First-principles data

| crystal | space group | method | lattice constant a [Å] | lattice constant c [Å] | density [g/cm³] | mean distance to the nearest neighbour [Å] | shortest distance between two atoms [Å] |
|---|---|---|---|---|---|---|---|
| NiPd | P-6m2 | PBE | 2.709 | 4.228 | 10.21 | 2.630 | 2.630 |